DFT results

transition-state theory on optB88-vdW//r²SCAN+rVV10 (no better than guessing on published processes) run on bare Cu(111) versus α-cristobalite SiO2(101) with 4.9 NH2 per nm², initial uptake of (cyclopentadienyl)tris(dimethylamido)hafnium with no inhibitor, precursor pressure of 10 Pa (remark: r2SCAN+rVV10 missed its lab check on sticking probabilities; first steps on ideal surfaces, not a film's selectivity; the slab has a lower form; this approach missed its lab check on selectivity; uptake on Cu(111) may be too high) finished: log10 of the uptake rate on Cu(111) over that on aminated cristobalite (150 °C) = 2.6, log10 of the uptake rate on Cu(111) over that on aminated cristobalite (250 °C) = 2.9, log10 of the uptake rate on Cu(111) over that on aminated cristobalite (350 °C) = 2.8